Crystal  Space group  Case  Method  Energy relative to the unstrained cell [meV/atom]  Uniaxial stress, positive in tension [GPa]
AlCl3  C2/m, #12  under uniaxial strain of -0.5% in the [010] direction  PET-OMAD-S+D3(BJ) (machine-learned potential)  0.128  -0.376